formula & symmetry & system & functional & remark & CBM effective mass [m₀] & observed \\
\hline
carobbiite (potassium fluoride) & - & - & PBE+D3(BJ) & - & 0.55 & - \\
Ba2HfZrO6 & P4/mmm & at 3 GPa & GLLB-SC & doubtful: the result may have an error that comes from the set-up or the analysis & 0.56 & - \\
SnSi7C8 & Cm & +4.5% shear strain between [001] and [010] & LAK & - & 0.37 & - \\
beta-silicon nitride & - & uniaxial strain ε = +2.4% along [1$\bar{1}$00] & r²SCAN & doubtful & 0.47 & Si3N4 (amorphous): electron mass = 0.5 m_e (film, approximate value) \\
Sr$_2$CrN$_3$ & No. 2 & under an applied pressure of 12 GPa & r²SCAN & - & 1.18 & - \\
Cs$_2$Tl$_2$Br$_3$Cl$_3$ & No. 42 & uniaxial strain ε = -0.8% along [010] & r2SCAN+D4 & - & 0.27 & - \\
ZnBi$_2$Te$_4$ & - & nanosheet & PBE & - & 0.23 & - \\
zirconium titanate & No. 7 & (010) biaxial strain, ε = -2.4% & LDA & - & 2.04 & - \\
GaAlSb$_2$ & No. 8 & - & rSCAN & - & 0.13 & - \\
Ga$_2$Al$_2$PAs$_3$ & No. 8 & uniaxially strained by +2% along [100], zero transverse strain & PBE+D4 & - & 0.08 & - \\
aluminum niobate & No. 4 & - & r²SCAN & doubtful & 2.57 & - \\
GeBi$_4$Te$_7$ & No. 164 & - & LDA & - & 0.11 & electron mass = 0.27 m_e (conductivity mass, strongly degenerate n-type, reflectivity) \\
VSiO$_4$ & No. 109 & - & PBEsol & - & 1.76 & - \\
KCaCO$_3$F & No. 187 & (0001) biaxial strain, ε = -2% & vdW-DF-cx & - & 0.61 & - \\
Ba2CoSe2O6Cl2 & Pnnm & -1% uniaxial strain along [010] & PBEsol & doubtful & 5.56 & - \\
K$_2$TaVO$_6$ & No. 38 & - & PBEsol & - & 0.75 & - \\
CsAg3O2 & P-3m1 & - & PBEsol & - & 1.36 & - \\
WMoSe2Te2 & P-6m2 & - & rev-vdW-DF2 & - & 0.70 & - \\
Mg$_2$GeO$_2$Se$_2$ & No. 8 & uniaxial strain ε = -4.5% along [010] & vdW-DF-C09 & - & 0.27 & - \\
Ba2ZrPbO6 & P4/mmm & -1% uniaxial strain along [001] & PBEsol & - & 0.21 & - \\
In3GaSe4 & P3m1 & - & PBEsol+D3(BJ) & doubtful: the gap is so narrow that the bands may be inverted & 0.06 & - \\
W$_3$MoSe$_8$ & No. 44 & -2.25% equibiaxial strain in (010), other strain components zero & PBE+D3(BJ) & doubtful & 0.41 & - \\
SnSiO$_4$ & No. 5 & +3% equibiaxial strain in (100), other strain components zero & PBE & - & 0.62 & - \\
arsenic triiodide & No. 148 & under an applied pressure of 4 GPa & r²SCAN & - & 0.37 & - \\
Ge$_2$SSe & No. 31 & (010) biaxial strain, ε = +2.4% & rev-vdW-DF2 & - & 0.27 & - \\
Sn2SSe3 & P3m1 & -1.5% biaxial strain in the (0001) plane & mBJ & - & 0.37 & - \\
Mo$_2$Se$_3$Te & No. 156 & (0001) biaxial strain, ε = +0.8% & rev-vdW-DF2 & doubtful & 0.73 & - \\
ZrTi$_3$O$_8$ & No. 21 & - & GFN1-xTB (tight binding) & doubtful & 1.25 & - \\
Sn$_3$CdO$_4$ & No. 12 & - & rev-vdW-DF2 & - & 0.66 & - \\
HgCdSSe & No. 156 & - & r2SCAN+D3(BJ) & - & 0.04 & - \\
indium monosulfide & No. 194 & cell parameters taken from InSe & PBE+D3(BJ) & - & 0.14 & unstrained InS (orthorhombic, Pnnm): electron mass = 0.4 m_e \\
3R-WS2 & R3m & -3.6% biaxial strain in the (0001) plane, other dimensions held & vdW-DF-C09 & - & 0.41 & - \\